We ran DFT (r2SCAN) on spinel manganese ferrite (space group Fd$\bar{3}$m) (start: r²SCAN) and found that its E$_g$ (r2SCAN starting point of G0W0) is 0.18 eV.
When MnCrHfO$_7$ (space group P$\bar{3}$) (start: r²SCAN) is calculated with DFT (r2SCAN), the E$_g$ (r2SCAN starting point of G0W0) is 2.55 eV.
We ran DFT (r2SCAN) on MgNiO$_2$ (space group P4/mmm) (start: r²SCAN) and found that its E$_g$ (r2SCAN starting point of G0W0) is 2.49 eV.
When AlCrO$_3$ (space group R$\bar{3}$) (start: r²SCAN) is calculated with DFT (r2SCAN), the E$_g$ (r2SCAN starting point of G0W0) is 3.39 eV.